B4 Ga1 N3 P2 (space group R3m), +1% biaxial strain in the (0001) plane / PBEsol / average volume per atom: 9.5 Å3/atom
Ca1 Cd1 O4 Sn2 (space group Pm) / LDA / average volume per atom: 17.4 Å3/atom
Ga1 Li3 Pb1 Te4 (space group P-43m) / PET-OMAD-S (machine-learned potential) / average volume per atom: 30.7 Å3/atom
Al3 N1 P2 (space group P3m1) / LDA / formation energy: -0.67 eV/atom
WMoSe4 (space group P-6m2) / rev-vdW-DF2 / ρ_calc: 8.021 g/cm3 / avg. NN distance rNN: 2.543 Å / lattice parameter a: 3.302 Å / c: 13.06 Å / average of the 6 shortest interatomic distances from the W site: 2.546 Å
Au3 C3 Ga2 In1 (space group P-62m) / PBEsol / ρ_calc: 10.26 g/cm3 / avg. NN distance rNN: 2.069 Å / lattice parameter a: 6.263 Å / c: 4.196 Å / average of the 18 shortest interatomic distances from the Au site: 3.325 Å
Mo1 P4 Ta1 W2 (space group Cm), +0.8% biaxial strain in the (001) plane / PBEsol / calculated electronic band gap: 0.00 eV
Fe1 Se1 (space group Cmme), at 1 GPa / rev-vdW-DF2 / density of states N(E) averaged over approximately EF ± 0.4 eV: 0.665 states/eV per atom / maximum local spin moment: 1.315 Bohr magnetons
ordered Cs0.5Rb0.5Au (space group Fm-3m) / PBEsol / average volume per atom: 31.9 Å3/atom
ordered In0.5Ga0.5N (space group P-4m2) / PET-OMat-S (machine-learned potential) (remark: without LO-TO splitting) / top zone-centre optical mode: 589 cm-1
gamma-CuBr / GFN1-xTB (tight binding) / directionally averaged hole effective mass (harmonic mean): 2.064 mₑ; vs experiment: hole mass = 1.4 m_e
Al3 As2 Sb1 (space group Imm2) / PBEsol / me*: 0.32 mₑ